crystal & symmetry & case & method & remark & result \\
\hline
Hg2Zn2TeS3 & Cm & - & r2SCAN & without LO-TO splitting & ω$_{max}$(Γ) 300 cm^-1 \\
ordered Hg$_{0.25}$Cd$_{0.75}$S & P$\bar{4}$m2, no. 115 & - & LDA & - & computed bandgap energy 0.42 eV \\
ordered Sn$_{0.6}$Ge$_{0.4}$S$_2$ & P$\bar{3}$m1, no. 164 & (0001)-plane biaxial strain: -2.4%, cell clamped out of plane & rev-vdW-DF2 & - & elastic strain energy 13.51 meV per atom; direction-averaged in-plane stress σ$_{ip}$ (positive for tension) -4.375 GPa \\
ordered AlP$_{0.5}$Sb$_{0.5}$ & R3m, no. 160 & P = 4 GPa & revM06 & - & computed minimum direct band gap 2.504 eV \\
Ga$_3$AlSbAs$_3$ & P3m1, no. 156 & - & optB88-vdW & - & G$_{Hill}$ 34.90 GPa; modulus of elasticity (Hill average) 86.56 GPa; elastic stiffness c11 106.1 GPa; elastic stiffness c12 36.92 GPa; elastic stiffness c13 22.04 GPa; elastic stiffness c33 125.3 GPa \\
titanium tantalum niobium carbide (TiTa$_3$Nb$_2$C$_6$) & P3m1, no. 156 & - & AM05 & - & enthalpy of formation -0.69 eV/atom \\
intermetallic LaAg$_2$Al$_2$ & I4/mmm, no. 139 & ε$_{biax}$ = -1.5% in the (110) plane & PET-MAD-S 1.6 (machine-learned potential) & doubtful: it relaxed to a cell whose proportions differ from the given one's by over 8% & frequency of the lowest Γ-point optical mode (negative values denote imaginary frequencies) 76.48 cm^-1 \\
Mo3Ir & Pm-3n & -1% uniaxial strain along [111] & HSE06 & without LO-TO splitting & ω$_{max}$(Γ) 219 cm^-1 \\
intermetallic Ti$_2$NbSn & P4/mmm, no. 123 & - & PET-OMat-S (machine-learned potential) & - & enthalpy of formation -0.29 eV/atom \\
intermetallic Mg$_2$AgAl & P6$_3$/mmc, no. 194 & - & MS-PBEl & - & DOS near E$_F$ (about ±0.2 eV) 0.263 states/eV per atom \\
manganese zirconium fluoride (MnZrF$_6$) & R$\bar{3}$, no. 148 & constrained to the MnVF$_6$ lattice & LDA & - & magnetization M 0.62 μB per atom \\
YCu4Ag & F-43m & - & PET-OMat-S (machine-learned potential) & - & compression modulus 98 GPa \\